First-principles data

Compound; Space group; Case; Theory; Remark; Result
3C-SiC; F-43m; Ca on C's site, charge +3, 1 unpaired electron, Ca relaxed off the site, no free-carrier scattering, 1e20 defects/cm³; HSE06 (partly with r2SCAN force constants) + T-matrix and Boltzmann transport; "the same calculation in r2SCAN missed its lab check on dopants that give free carriers; the defect's scattering is probably a little low; leaves out scattering by the defect's spin or reorientation; may not be converged in the phonon mesh; from a small supercell, whose images affect the defect strongly"; "lattice thermal conductivity at 200 K 206 W/(m K); lattice thermal conductivity at 400 K 137 W/(m K); lattice thermal conductivity at 600 K 106 W/(m K)"
InGaZnO₄ (amorphous, initially clean) + 5.2 H(ads) per nm²; -; 1.16 nm² cell; r2SCAN+rVV10; "a rebuilt layer, which a real surface needn't reach; one patch of a glass that a learned potential made"; number of broken back bonds in the cell 7
bimolecular gas-phase insertion step SiH₂ + WOF₄ → WO(SiH₂F)F₃; -; -; ωB97X-D3(BJ); -; "W-F distance (reacting bond in the first reactant) 1.85 Å; W-F Mayer bond order (reacting bond in the first reactant) 1.02; Hirshfeld charge on the W in the first reactant 1.01 e"
the gas-phase dissociative electron attachment e⁻ + RuH3 → RuH2 + H⁻; -; -; CCSD(T)//ωB97X-D3(BJ); not checked against measurements; thermochemical threshold energy at 0 K 1.85 eV
an adlayer of C6H6 on Si-terminated tetragonal WSi2(112); -; 1.66 nm² cell; rev-vdW-DF2; -; "work function (0.6 per nm²) 4.34 eV; mean Bader charge per adsorbate (0.6 per nm²) -1.00 e; work function (1.2 per nm²) 4.21 eV; mean Bader charge per adsorbate (1.2 per nm²) -1.02 e; work function (1.8 per nm²) 4.19 eV; mean Bader charge per adsorbate (1.8 per nm²) -1.02 e"
α-Al₂O₃; R3̄c; complex formed by gallium at the aluminum position and an interstitial hydrogen atom, charge +1, C1 symmetry, local vibrational mode: the highest of 3, mainly a stretch of O-H; RPBE at r2SCAN's lattice; rough, as the stretch pulls hard on its neighbours; harmonic wavenumber 3079 cm-1
the Σ41 (910)[001] symmetric tilt grain boundary in bcc Ta; -; -; PBEsol + Landauer transport; "the same calculation in r2SCAN missed its lab check; a lower structure may exist"; "specific resistance 0.369 fΩ m²; mean electron reflection probability 40.2 %; Landauer conductance per area 1.088 ×10¹⁵ S/m²"
freestanding Hf₀.₅Zr₀.₅O₂ membrane with (110) faces and 8 cation layers, derived from the monoclinic P21/c polymorph; -; Hf and Zr in alternate planes, 1×2 cell, bare; r2SCAN+rVV10; not checked against measurements; "mean bond length of O bound to 2 cations (at the face with the lower vacuum level) 1.99 Å; mean Bader charge of O bound to 2 cations (at the face with the lower vacuum level) -1.24 e; mean bond length of O bound to 3 cations (at the face with the lower vacuum level) 2.11 Å; mean Bader charge of O bound to 3 cations (at the face with the lower vacuum level) -1.31 e"